Simulation summary

Task: estimate the G0W0 from r2SCAN + r2SCAN relaxation energies result for silver at an interstitial site in alpha-quartz SiO2 (P3221, no. 154) (remark: a lower state may be missing; less sure for a partly filled d or f shell; the host's gap may be too narrow; not converged with the cell's size; not checked against measurements).
Answer: transition level above valence band (+1/-1) 7.23 eV